DFT results

Crystal	Case	Functional	Remark	Energy difference ΔE relative to the rutile structure [meV per formula unit]
brookite TiO2 with 2 Gd for Ti and 1 O vacancy in 8 formula units	lowest arrangement found, stress-free	HSE06 on r²SCAN+rVV10 geometries	the same calculation in r2SCAN+rVV10 missed its lab check; the brookite cell is partly reconstructed; these methods wrongly put other TiO2 phases below rutile; the brookite cell's phonons weren't tested	-151.8
anatase TiO2:Zr (2 Zr_Ti per 8 f.u.)	one quasi-random structure, cell and atomic positions fully optimized	HSE06 on r²SCAN+rVV10 geometries	the same calculation in r2SCAN+rVV10 missed its lab check; these methods wrongly put other TiO2 phases below rutile	-95.3
α-PbO2-type TiO2 supercell of 8 formula units with 1 Ti replaced by Be and another 1 by W	relaxed to zero stress, lowest-energy configuration sampled	GGA-PBEsol	the same calculation in r2SCAN+rVV10 missed its lab check; the rutile cell is partly reconstructed; the α-PbO2-type cell is partly reconstructed; these methods wrongly put other TiO2 phases below rutile; the α-PbO2-type cell's phonons weren't tested	-17.6
brookite (TiO2)_8 cell with 1 O missing and 2 Lu occupying Ti positions	relaxed to zero stress, lowest-energy configuration sampled	GGA-PBEsol	the same calculation in r2SCAN+rVV10 missed its lab check; the brookite cell is partly reconstructed; these methods wrongly put other TiO2 phases below rutile; the brookite cell's phonons weren't tested	-132.6
anatase cell of 8 TiO2 units in which yttrium replaces 2 of the titanium atoms and 1 oxygen atom is missing	relaxed to zero stress, lowest-energy configuration sampled	r²SCAN+rVV10	this method missed its lab check; the anatase cell is probably only metastable; the anatase cell is partly reconstructed; these methods wrongly put other TiO2 phases below rutile	-68.2
anatase-phase TiO2 in which 4 Al and 4 Sb replace Ti atoms in a cell of 8 formula units	relaxed to zero stress, lowest-energy configuration sampled	HSE06 on r²SCAN+rVV10 geometries	the same calculation in r2SCAN+rVV10 missed its lab check; these methods wrongly put other TiO2 phases below rutile	159.1
α-PbO2-type TiO2 supercell of 8 formula units with 1 Ti replaced by Sc and another 1 by V	relaxed to zero stress, lowest-energy configuration sampled	GGA-PBEsol	the same calculation in r2SCAN+rVV10 missed its lab check; these methods wrongly put other TiO2 phases below rutile; the α-PbO2-type cell's phonons weren't tested	-29.3
α-PbO2-type TiO2 supercell of 8 formula units with 1 Ti replaced by La and another 1 by V	relaxed to zero stress, lowest-energy configuration sampled	GGA-PBEsol	the same calculation in r2SCAN+rVV10 missed its lab check; the rutile cell is partly reconstructed; the α-PbO2-type cell is partly reconstructed; these methods wrongly put other TiO2 phases below rutile; the α-PbO2-type cell's phonons weren't tested	-26.9
anatase TiO2 co-doped with 1 Y substituting for Ti and 1 interstitial H per 16 formula units	relaxed to zero stress, lowest-energy configuration sampled	HSE06 on r²SCAN+rVV10 geometries	the same calculation in r2SCAN+rVV10 missed its lab check; the rutile cell can't hold a distortion that may lower it; these methods wrongly put other TiO2 phases below rutile	-80.8
anatase TiO2 with 2 In for Ti and 2 interstitial Li in 8 formula units	lowest arrangement found, stress-free	r²SCAN+rVV10	this method missed its lab check; these methods wrongly put other TiO2 phases below rutile	68.3
baddeleyite-type TiO2 with 3 Zr for Ti in 8 formula units	one quasi-random structure, cell and atomic positions fully optimized	r²SCAN+rVV10	not checked against measurements; these methods wrongly put other TiO2 phases below rutile; the baddeleyite-type cell's phonons weren't tested	-34.2
anatase TiO2 co-doped with 1 Ba substituting for Ti and 2 interstitial H per 8 formula units	relaxed to zero stress, lowest-energy configuration sampled	GGA-PBEsol	the same calculation in r2SCAN+rVV10 missed its lab check; the rutile cell is partly reconstructed; these methods wrongly put other TiO2 phases below rutile	-106.5
brookite TiO2 with 1 Ba for Ti and 1 O vacancy in 16 formula units	lowest arrangement found, stress-free	DFT-LDA	the same calculation in r2SCAN+rVV10 missed its lab check; the rutile cell is partly reconstructed; the rutile cell can't hold a distortion that may lower it; the brookite cell is partly reconstructed; these methods wrongly put other TiO2 phases below rutile; the brookite cell's phonons weren't tested	-54.5
anatase TiO2 co-doped with 1 Al on Ti and 1 F on O sites per 8 formula units	relaxed to zero stress, lowest-energy configuration sampled	DFT-LDA	the same calculation in r2SCAN+rVV10 missed its lab check; these methods wrongly put other TiO2 phases below rutile	1.1
α-PbO2-type TiO2 with 2 V for Ti and 2 N for O in 8 formula units	lowest arrangement found, stress-free	GGA-PBEsol	the same calculation in r2SCAN+rVV10 missed its lab check; these methods wrongly put other TiO2 phases below rutile; the α-PbO2-type cell's phonons weren't tested	-2.9
α-PbO2-type TiO2 supercell of 8 formula units with 1 Ti replaced by Al and another 1 by V	relaxed to zero stress, lowest-energy configuration sampled	DFT-LDA	the same calculation in r2SCAN+rVV10 missed its lab check; these methods wrongly put other TiO2 phases below rutile; the α-PbO2-type cell's phonons weren't tested	-36.8
α-PbO2-type TiO2 with 2 Te substituted for Ti per 8 formula units	one quasi-random structure, cell and atomic positions fully optimized	HSE06 on r²SCAN+rVV10 geometries	the same calculation in r2SCAN+rVV10 missed its lab check; these methods wrongly put other TiO2 phases below rutile; the α-PbO2-type cell's phonons weren't tested	-46.9
anatase-phase TiO2 in which 1 N and 1 F replace O atoms in a cell of 8 formula units	relaxed to zero stress, lowest-energy configuration sampled	GGA-PBEsol	the same calculation in r2SCAN+rVV10 missed its lab check; these methods wrongly put other TiO2 phases below rutile	-55.0
anatase-phase TiO2 in which 2 Sc and 2 Ta replace Ti atoms in a cell of 8 formula units	relaxed to zero stress, lowest-energy configuration sampled	HSE06 on r²SCAN+rVV10 geometries	the same calculation in r2SCAN+rVV10 missed its lab check; these methods wrongly put other TiO2 phases below rutile	-81.3
brookite (TiO2)_16 cell with 1 O missing and 1 Be occupying Ti positions	relaxed to zero stress, lowest-energy configuration sampled	DFT-LDA	the same calculation in r2SCAN+rVV10 missed its lab check; the rutile cell is partly reconstructed; the rutile cell can't hold a distortion that may lower it; the brookite cell is partly reconstructed; these methods wrongly put other TiO2 phases below rutile; the brookite cell's phonons weren't tested	-12.1
α-PbO2-type TiO2 supercell of 8 formula units with 4 Ti replaced by Ga and another 4 by Ta	relaxed to zero stress, lowest-energy configuration sampled	r²SCAN+rVV10	this method missed its lab check; these methods wrongly put other TiO2 phases below rutile; the α-PbO2-type cell's phonons weren't tested	-106.8
α-PbO2-type TiO2 with 2 La for Ti and 2 F for O in 8 formula units	lowest arrangement found, stress-free	HSE06 on r²SCAN+rVV10 geometries	the same calculation in r2SCAN+rVV10 missed its lab check; the rutile cell is partly reconstructed; the α-PbO2-type cell is partly reconstructed; these methods wrongly put other TiO2 phases below rutile; the α-PbO2-type cell's phonons weren't tested	-146.8
anatase TiO2:Sn (7 Sn_Ti per 8 f.u.)	one quasi-random structure, cell and atomic positions fully optimized	GGA-PBEsol	the same calculation in r2SCAN+rVV10 missed its lab check; these methods wrongly put other TiO2 phases below rutile	176.4
α-PbO2-type TiO2 with 3 Ce substituted for Ti per 8 formula units	one quasi-random structure, cell and atomic positions fully optimized	DFT-LDA	the same calculation in r2SCAN+rVV10 missed its lab check; the α-PbO2-type cell is partly reconstructed; these methods wrongly put other TiO2 phases below rutile; the α-PbO2-type cell's phonons weren't tested	-70.2
α-PbO2-type TiO2 with 4 Ta for Ti and 1 Ti vacancy in 16 formula units	relaxed to zero stress, lowest-energy configuration sampled	HSE06 on r²SCAN+rVV10 geometries	the same calculation in r2SCAN+rVV10 missed its lab check; the rutile cell can't hold a distortion that may lower it; these methods wrongly put other TiO2 phases below rutile; the α-PbO2-type cell's phonons weren't tested	3.0
anatase-phase TiO2 in which 4 Mg and 8 Ta replace Ti atoms in a cell of 12 formula units	relaxed to zero stress, lowest-energy configuration sampled	HSE06 on r²SCAN+rVV10 geometries	the same calculation in r2SCAN+rVV10 missed its lab check; these methods wrongly put other TiO2 phases below rutile	23.1
anatase TiO2 with 4 Ga for Ti and 4 Sb for Ti in 8 formula units	lowest arrangement found, stress-free	HSE06 on r²SCAN+rVV10 geometries	the same calculation in r2SCAN+rVV10 missed its lab check; these methods wrongly put other TiO2 phases below rutile	173.6
brookite-phase TiO2 with 2 of the Ti sites in 8 formula units occupied by Sn	one quasi-random structure, cell and atomic positions fully optimized	HSE06 on r²SCAN+rVV10 geometries	the same calculation in r2SCAN+rVV10 missed its lab check; these methods wrongly put other TiO2 phases below rutile; the brookite cell's phonons weren't tested	-0.5
anatase-phase TiO2 in which 1 Dy and 1 Ta replace Ti atoms in a cell of 8 formula units	relaxed to zero stress, lowest-energy configuration sampled	r²SCAN+rVV10	this method missed its lab check; these methods wrongly put other TiO2 phases below rutile	-13.3
brookite GeO2	stress-free	r²SCAN+rVV10	this method missed its lab check; the brookite cell's phonons weren't tested	202.8
α-PbO2-type TiO2 with 1 B for Ti and 1 F for O in 8 formula units	lowest arrangement found, stress-free	r²SCAN+rVV10	this method missed its lab check; these methods wrongly put other TiO2 phases below rutile; the α-PbO2-type cell's phonons weren't tested	4.0
anatase TiO2 co-doped with 1 In substituting for Ti and 1 interstitial H per 8 formula units	relaxed to zero stress, lowest-energy configuration sampled	HSE06 on r²SCAN+rVV10 geometries	the same calculation in r2SCAN+rVV10 missed its lab check; these methods wrongly put other TiO2 phases below rutile	-35.4